DFT results

formula, system, functional, remark, result
wurtzite-type ZnO with beryllium substituted on 33.3% of the cation sites, "stress-free, one quasi-random Zn32Be16O48 cell, lowest unconstrained path found for polarization reversal in 48 formula units", r2SCAN+rVV10, not checked against measurements, ferroelectric switching barrier 57.7 meV per formula unit
wurtzite-type Al0.75Sc0.25N with boron substituted on 8.33% of the cation sites, "(0001) film at +3% biaxial strain, one quasi-random Al32Sc12B4N48 cell, lowest unconstrained path found for polarization reversal in 48 formula units", PBEsol, not checked against measurements, ferroelectric switching barrier 30.5 meV per formula unit
wurtzite-type GaN with indium substituted on 33.3% of the cation sites, "(0001) film at +3% biaxial strain, one quasi-random Ga32In16N48 cell, lowest unconstrained path found for polarization reversal in 48 formula units", r2SCAN+rVV10, not checked against measurements, ferroelectric switching barrier 96.3 meV per formula unit
Ca-Ge co-doped wurtzite GaN with 8.33% Ca and 8.33% Ge on the cation sites, "stress-free, one quasi-random Ga40Ca4Ge4N48 cell, lowest unconstrained path found for polarization reversal in 48 formula units", HSE06 on r2SCAN+rVV10 geometries, not checked against measurements, ferroelectric switching barrier 86.3 meV per formula unit
"HfO2:Ba (Pca2₁, 3.12% cation-site substitution, 1.56% of O sites vacant for charge balance)", "(001) film at +1% biaxial strain, one quasi-random Hf31BaO63 cell, lowest unconstrained path found for polarization reversal in 32 formula units", r2SCAN+rVV10, not checked against measurements; the path passes a structure below both polar states, ferroelectric switching barrier 33.1 meV per formula unit
"o-HfO2:Si (Pca2₁, 6.25% of cations) with the dopants filling successive neighbouring cation planes stacked along [010]", "stress-free, Hf30Si2O64 cell, uniform polarization reversal with the polar and spacer layers swapping roles", PBEsol, not checked against measurements, ferroelectric switching barrier 9.4 meV per formula unit; total energy change on polarization reversal with the dopant configuration frozen -17.5 meV per formula unit; Ps along c (ΔP/2) 38.2 μC/cm2
Ca-Si co-doped wurtzite AlN with 12.5% Ca and 12.5% Si on the cation sites, "stress-free, one quasi-random Al36Ca6Si6N48 cell, lowest unconstrained path found for polarization reversal in 48 formula units", r2SCAN+rVV10, not checked against measurements, ferroelectric switching barrier 68.7 meV per formula unit
"HfO2:Sr (Pca2₁, 3.12% cation-site substitution, 1.56% of O sites vacant for charge balance)", "(111) film at +1% biaxial strain, one quasi-random Hf31SrO63 cell, uniform polarization reversal with oxygen crossing the cation planes, through Pbcm", r2SCAN, not checked against measurements, ferroelectric switching barrier 175.6 meV per formula unit; total energy change on polarization reversal with the dopant configuration frozen -0.2 meV per formula unit; Ps along c (ΔP/2) 68.7 μC/cm2